Ag2 Ga6 La4 Pd1 Pt7 (I-42m) | DFT-r2SCAN (remark: doubtful: it includes the strain energy of another functional's geometry) | enthalpy of mixing ΔH_mix from the P-4m2 end members La2Pd4AgGa3 and La2Pt4AgGa3 -5.522 meV per atom